Calculated properties

amorphous In-Zn mixed oxide with a molar In-to-Zn ratio of 2:1, In atom (bonded to 6 O; 3.93 Å from the defect) at interstitial H (charge -1; as H on metal; nearest metals In at 1.8 Å, In at 2.1 Å, In at 2.4 Å, Zn at 3.0 Å and Zn at 3.1 Å) by DFT (r2SCAN) (remark: not checked against measurements; a learned potential made the glass; usually not the lowest form at this charge; without the cell's charged background, about 0.2 eV higher per unit of positive charge; with the core hole its sign may differ) → initial-state In 1s binding-energy shift (relative to its element's mean in the defect-free film) -1.06 eV, initial-state In 1s binding-energy shift (relative to the same atom without the defect) -0.30 eV
amorphous In-Zn mixed oxide with a molar In-to-Zn ratio of 5:1, In atom (bonded to 6 O; 3.72 Å from the defect) at an O vacancy (charge 0; the missing O was bonded to 2 In and 1 Zn; nearest metals Zn at 1.7 Å, In at 2.1 Å, In at 2.5 Å, Zn at 2.7 Å and In at 3.0 Å) by DFT (r2SCAN) (remark: not checked against measurements; a learned potential made the glass; it may ionize in a larger cell; with the core hole its sign may differ) → initial-state In 1s binding-energy shift (relative to its element's mean in the defect-free film) -0.07 eV, initial-state In 1s binding-energy shift (relative to the same atom without the defect) 0.03 eV
amorphous In-Ga-Zn oxide (In:Ga:Zn = 4:1:1), In atom (neighbours O at 2.18, 2.19, 2.30, 2.37 and 2.45 Å; H at 1.72 Å; nearest metal Ga at 3.10 Å; 1.72 Å from the defect) at an O vacancy with one H 3.2 Å away (charge -1; as H on metal; the missing O was bonded to 2 In, 1 Ga and 1 Zn; the metals nearest to the vacant site are Ga at 1.5 Å, In at 1.9 Å, In at 2.1 Å, Ga at 3.7 Å and In at 3.8 Å) by DFT (r2SCAN) (remark: not checked against measurements; a learned potential made the glass; it may ionize in a larger cell; metals trap two of the electrons, and in HSE06 such forms are almost never as stable as charge +1; includes a lasting rearrangement of the glass; without the cell's charged background, about 0.2 eV higher per unit of positive charge; with the core hole its sign may differ) → initial-state In 1s binding-energy shift (relative to its element's mean in the defect-free film) 0.16 eV, initial-state In 1s binding-energy shift (relative to the same atom without the defect) -0.27 eV
InGaZnO4 in the amorphous state, In atom (bonded to 5 O; to 6 O without the defect; 2.05 Å from the defect) at an O vacancy holding one H (charge -1; as H on metal; the missing O was bonded to 3 In and 1 Zn; nearest metals In at 2.1 Å, In at 2.1 Å, In at 2.4 Å, Zn at 2.4 Å and Zn at 3.0 Å) by DFT (r2SCAN) (remark: not checked against measurements; a learned potential made the glass; it may ionize in a larger cell; metals trap two of the electrons, and in HSE06 such forms are almost never as stable as charge +1; without the cell's charged background, about 0.2 eV higher per unit of positive charge; with the core hole its sign may differ) → initial-state In 1s binding-energy shift (relative to its element's mean in the defect-free film) 0.02 eV, initial-state In 1s binding-energy shift (relative to the same atom without the defect) 0.34 eV
amorphous In-Zn mixed oxide with a molar In-to-Zn ratio of 1:5, In atom (bonded to 5 O and 1 H; to 6 O without the defect; 2.08 Å from the defect) at an O vacancy holding one H (charge -1; as H on metal; the missing O was bonded to 2 In and 2 Zn; nearest metals Zn at 1.8 Å, In at 2.3 Å, In at 2.4 Å, Zn at 2.7 Å and Zn at 3.6 Å) by DFT (r2SCAN) (remark: not checked against measurements; a learned potential made the glass; it may ionize in a larger cell; metals trap two of the electrons, and in HSE06 such forms are almost never as stable as charge +1; without the cell's charged background, about 0.2 eV higher per unit of positive charge; with the core hole its sign may differ) → initial-state In 1s binding-energy shift (relative to its element's mean in the defect-free film) 0.19 eV, initial-state In 1s binding-energy shift (relative to the same atom without the defect) -0.04 eV
amorphous In-Ga-Zn-O (In:Ga:Zn = 3:1:1), In atom (bonded to 5 O; 2.47 Å from the defect) at an O vacancy (charge +2; the missing O was bonded to 4 In; nearest metals In at 2.2 Å, In at 2.4 Å, In at 2.5 Å, In at 2.8 Å and Zn at 3.3 Å) by DFT (r2SCAN) (remark: not checked against measurements; a learned potential made the glass; includes a lasting rearrangement of the glass; without the cell's charged background, about 0.2 eV higher per unit of positive charge; with the core hole its sign may differ) → initial-state In 1s binding-energy shift (relative to its element's mean in the defect-free film) -0.54 eV, initial-state In 1s binding-energy shift (relative to the same atom without the defect) -0.11 eV
amorphous In-Zn mixed oxide with a molar In-to-Zn ratio of 1:2, In atom (bonded to 5 O; 3.69 Å from the defect) at an O vacancy (charge +2; the missing O was bonded to 3 Zn; nearest metals Zn at 2.1 Å, Zn at 2.2 Å, Zn at 2.8 Å, Zn at 2.8 Å and Zn at 3.2 Å) by DFT (r2SCAN) (remark: not checked against measurements; a learned potential made the glass; without the cell's charged background, about 0.2 eV higher per unit of positive charge; with the core hole its sign may differ) → initial-state In 1s binding-energy shift (relative to its element's mean in the defect-free film) -0.32 eV, initial-state In 1s binding-energy shift (relative to the same atom without the defect) -0.25 eV